A Zn atom (neighbours O at 1.92, 2.11 and 2.14 Å; H at 1.57 Å; nearest metal Ga at 2.85 Å; 1.57 Å from the defect) at an O vacancy holding one H (charge -1; as H on metal; the missing O was bonded to 1 Ga and 2 Zn; nearest metals Zn at 1.5 Å, Zn at 2.1 Å, Ga at 2.7 Å, Ga at 2.9 Å and Ga at 3.4 Å) in Ga-Zn-O in the amorphous phase (Ga:Zn at. ratio 1:1) was studied in r2SCAN ΔSCF (remark: not checked against measurements; a learned potential made the glass; metals trap two of the electrons; without the cell's charged background, about 0.2 eV higher per unit of positive charge), where its core-level Zn 2p binding-energy shift (relative to its element's mean in the defect-free film) equals 0.33 eV.